Computed values

InAl2PAs2 (Cm), neutral antisite indium on the phosphorus sublattice (In_P), cell size N_atoms = 30 by DFT (PBE) => average outward relaxation of the first-neighbor shell around the defect 0.203 angstrom, maximum displacement of a host atom from its unrelaxed position 0.278 angstrom
ordered Ge0.25Si0.75 (R3m), gallium-on-silicon substitution (Ga_Si) (next to 4 Si), +1% (0001) biaxial strain ({111} of the parent cubic lattice), 8.33% Ga-doped by DFT (PBEsol) (remark: doubtful) => c 18.96 angstrom, mean dopant–neighbour distance over the 4 closest atoms 2.387 angstrom